{"formula": "Sc2Rh3O8", "sg": "No. 12", "xc": "r²SCAN", "ρλ along the worst axis [×10⁻¹⁶ Ω m²]": 147, "current spin polarization [%]": -92}